DFT results

Task: estimate the r2SCAN+rVV10 result for a free-standing (100) film of 6 cation layers cut from polar orthorhombic (Pca21) ZrO2 (polar axis c, 1×2 cell, bare, doped with 2 Sm for Zr and 1 O vacancy per 51 Å² cell, dopants in the outermost cation layer) (remark: not checked against measurements; the doped film is only metastable).
Answer: ECN_av(Sm) 4.65, mean Sm bond distance 2.273 Å, average Bader effective charge of Sm 2.10 e, min. Sm–Sm pair distance 3.84 Å, closest Sm-to-O-vacancy distance 2.35 Å and average change in host bond vectors far from the dopant sites 0.02 Å